DFT results

crystal & space group & case & functional & 100 × F$_{cubic}$/F$_{harmonic}$ at classical thermal displacements & percentage share of four-phonon interactions in the scattering of heat-conducting phonons & percentage contribution of tunneling to thermal conductivity \\
\hline
Cs3Mg2Cl7 & I4/mmm & at 300 K & r2SCAN+rVV10 & 24 & 11 & 17 \\